Calculated properties

We ran r²SCAN on a Te-for-As substitution (site 1 of 2) in Al7 As2 P5 [R3m, no. 160] (substitution level 1/8) and found that its ΔE_sub is 1.47 eV.

We ran MACE-MPA-0 (machine-learned potential) on an Al-for-Pb substitution (site 1 of 3) in O12 Pb3 Sr1 Ti4 [Amm2, no. 38] (substitution level 1/6) (remark: doubtful: it relaxed to a cell whose proportions differ from the given one's by over 8%) and found that its ΔE_sub is -2.05 eV.

When a Se-for-N substitution in N1 O1 Zr6 [R-3, no. 148] (substitution level 1/4) is calculated with LDA (remark: doubtful: it includes the strain energy of another functional's geometry), the ΔE_sub is 3.08 eV.

We ran r²SCAN on As substituting for Se in Ge2S3Se [Cm] (1 in 6) (remark: doubtful: it includes the strain energy of another functional's geometry) and found that its ΔE_sub is 1.40 eV.